formula & system & method & remark & result \\
\hline
gaseous HCOCl & name: formyl chloride & binary-encounter-Bethe (BEB) theory on Hartree-Fock orbitals with an ωB97M-V threshold & - & maximum total ionisation cross section by electron impact 6.16 Å² \\
gaseous InMe(OMe)2 & name: dimethoxo(methyl)indium & binary-encounter-Bethe (BEB) theory on Hartree-Fock orbitals with an ωB97M-V threshold & not checked against measurements & maximum total ionisation cross section by electron impact 15.5 Å²; incident electron energy at maximum ionization cross section 84 eV \\